First-principles data

We ran r2SCAN, corrected for spin-orbit coupling on KLuW2O8 (C2/c) and found that its formation energy is -2.75 eV/atom.
We ran BLYP on Na2Be4(B2O5)(BO3)2 (P1) and found that its formation energy is -2.68 eV/atom.